compound & symmetry & system & functional & remark & result \\
\hline
CH2OH on the (111) surface of rhodium precovered with 6.0 chlorine atoms per nm² & - & supercell area of 1.01 nm² & RPBE//rev-vdW-DF2 & the same calculation in rev-vdW-DF2 missed its lab check on clean surfaces & formation energy (against CH4(g), H2O(g) and H2(g)) 1.89 eV; change in adsorption energy from the clean surface (positive if weaker) 0.14 eV \\
gaseous FeOCl & - & name: chlorooxoiron & ωB97M-V//ωB97X-D3(BJ) & not checked against measurements; a ground state's spin is unsure & vertical electron affinity 2.68 eV; adiabatic electron affinity 2.75 eV \\
gaseous SbO2F & - & name: fluorodioxoantimony & r2SCAN-D4//ωB97X-D3(BJ) & not checked against measurements & vertical ionization energy 11.65 eV; adiabatic ionization energy 11.38 eV; vertical electron affinity 2.06 eV; adiabatic electron affinity 3.49 eV; anion vertical detachment energy 4.04 eV \\
amorphous InGaZnO4 of low density (4.75 g/cm³) & - & O atom (neighbours Ga at 1.92 Å (which has 4 O), In at 2.04 Å (5 O), In at 2.08 Å (4 O); 2.49 Å from the defect) at an O vacancy holding one H (charge -1; as H on metal; the missing O was bonded to 1 In, 1 Ga and 2 Zn; nearest metals Zn at 1.7 Å, Ga at 2.0 Å, Zn at 2.3 Å, In at 2.5 Å and Zn at 3.2 Å) & LAK on r2SCAN geometries & such values missed their lab check; a learned potential made the glass; it may ionize in a larger cell; metals trap two of the electrons, and in HSE06 such forms are almost never as stable as charge +1 & quadrupole coupling C_Q of ¹⁷O 4.85 MHz; field-gradient asymmetry η 0.15 \\
amorphous In-Ga-Zn oxide (In:Ga:Zn = 5:1:6) & - & O atom (bonded to 3 In and 1 Zn; 3.16 Å from the defect) at an O vacancy (charge 0; the missing O was bonded to 1 In and 3 Zn; nearest metals In at 1.5 Å, Zn at 1.5 Å, Zn at 2.4 Å, Zn at 2.9 Å and In at 3.5 Å) & HSE06 on r2SCAN geometries & such values missed their lab check; a learned potential made the glass; it may ionize in a larger cell & quadrupole coupling C_Q of ¹⁷O 2.64 MHz \\
breaking of the Si-O bond in a cluster model of SiO2, Si(OH)3-OSi(OH)3, on reaction with OH⁻ in the aqueous phase & - & 6 additional explicit water molecules, 1 M etchant, associative mechanism & ωB97M-V/SMD//B3LYP-D4 & this method missed its lab check & electronic energy of the reactant complex relative to the separated reactants -116.1 kJ/mol; electronic energy of the first transition state relative to the separated reactants (Si-O forms) -63.4 kJ/mol; electronic energy of the first intermediate relative to the separated reactants (adduct) -66.2 kJ/mol; electronic energy of the second transition state relative to the separated reactants (2 H transfers) -49.8 kJ/mol; electronic energy of the second intermediate relative to the separated reactants (adduct) -102.7 kJ/mol; electronic energy of the third transition state relative to the separated reactants (Si-O breaks) -76.3 kJ/mol \\
Sb-doped Ge (Fd-3m, 3.12 at.% substitutional Sb, 1.4×10²¹ cm⁻³) & - & periodic array of neutral dopants, at the undoped r2SCAN lattice, conduction band edge taken at L & DFT (r2SCAN) & not checked against measurements & change from spin-orbit coupling in the Fermi level's depth in the band (undoped host with as many electrons in rigid bands) 0.000 eV \\
amorphous Al2O3 surface bearing 7.2 OH groups per nm² & - & H2O adsorbed on a full inhibitor layer of bis(dimethylamino)dimethylsilane (bound by SiMe2(NMe2)2 + H* → SiC4H12N* + C2H7N; 1.8 per nm²), surface cell area 1.11 nm² & transition-state theory on ωB97M-V//r2SCAN+rVV10 & r2SCAN+rVV10 missed its lab check on layers' densities and losses; one patch of a glass that a learned potential made; the slab has a lower form & Arrhenius activation energy of molecular desorption (250 °C) 0.76 eV; log10 of the rate constant of molecular desorption in s⁻¹ (150 °C) 7.9; log10 of the rate constant of molecular desorption in s⁻¹ (250 °C) 9.7; log10 of the rate constant of molecular desorption in s⁻¹ (350 °C) 10.8; log10 of the rate constant of molecular desorption in s⁻¹ (450 °C) 11.6 \\
cobalt monosilicide & P213, No. 198 & freestanding 0.51 nm (111) film, [1-21] transport at 300 K, 8 atomic planes, top and bottom surfaces differ, upper one terminated by Co and cut 0.71 Å above the nearest underlying Si plane & RPBE on rescaled r2SCAN geometries & not checked against measurements; a lower magnetic state may have been missed; functionals differ widely on its moments & ballistic conductance per width 2.09 G₀/nm; ballistic conductance per cross-sectional area 0.316 ×10¹⁵ S/m²; ratio to the bulk's ballistic conductance per area 4.14; ratio to the bulk's conductivity (at the same constant relaxation time) 3.87; share of the ballistic conductance in the majority spin channel 50 % \\
reaction C2* → 2 C* on Al-terminated θ-CuAl2(001) & - & - & harmonic transition-state theory on rev-vdW-DF2 & this method missed its lab check on barriers; the saddle has no imaginary mode on a rigid slab & log10 of the forward rate constant in s⁻¹ (200 °C) -7.7; log10 of the forward rate constant in s⁻¹ (300 °C) -4.0; log10 of the forward rate constant in s⁻¹ (400 °C) -1.4; log10 of the backward rate constant in s⁻¹ (300 °C, per site at unit coverages) -2.2 \\
bare Cu(111) & - & reaction [C2H5O]* + HfCl4 → Cl* + [C2H5O]HfCl3 at a full inhibitor layer of ethanol (bound by EtOH → C2H5O* + ½ H2; 4.7 per nm²), 1.48 nm² cell & optB88-vdW//r2SCAN+rVV10 & not checked against measurements & reaction energy (from the separated reactants to the adsorbed products) -1.74 eV; reaction energy (from the separated reactants to the separated products) -0.89 eV \\
aqueous cleavage of the Si-O bond of Si(CH3)3-OSi(OH)3 (a cluster model of a silylated oxide or low-k film) by HF with HCl & - & reactants plus 3 explicit H2O, preformed etchant complex conc. 1 M, direct non-adduct route & PBE0-D3(BJ)/SMD//B3LYP-D4 & this method missed its lab check; the change with temperature is unreliable & log10 of the Eyring rate per bond in s⁻¹ (80 °C, 1 mol/L of preassociated etchant) -3.2 \\
C dangling bond (backed by three Si) near the interface of nitrided SiO2 on 4H-SiC(11-20) & - & Δz = 0.8 Å into 4H-SiC from interface 2 & hybrid DFT (HSE06) & one site in one model & net spin moment (charge state 0) 1 μB; length of the C atom's shortest bond, to Si (charge state 0) 1.85 Å; intrinsic atomic orbital (IAO) charge of the C atom (charge state 0) -0.86 e; largest Hirshfeld spin of one atom, on C (charge state 0) 0.62 μB \\
gamma-InSe & R3m & As on Se's site, on the 3a site with 3 In neighbours at a mean 2.65 Å & r2SCAN+rVV10 with HSE06 band edges & this method missed its lab check & highest stable charge 0.00 e; lowest stable charge -1 e \\
aluminum nitride & P63mc, No. 186 & C substituting for Al at the I2 intrinsic stacking fault on (0001), net charge +1 e & DFT (r2SCAN) & not checked against measurements & segregation energy (on the site nearest the fault plane, negative if bound, from the side of the polar fault on which the guest's energy is lower) 0.407 eV; segregation energy (on the lowest site near the fault, negative if bound, from the side of the polar fault on which the guest's energy is lower) 0.013 eV \\
monoclinic hafnia & - & interstitial C atom (C(i)), C1 geometry, q = +1 & PBEsol at r2SCAN's lattice & - & mean distance from C to 2 O neighbours (for the defect's C) 1.417 Å \\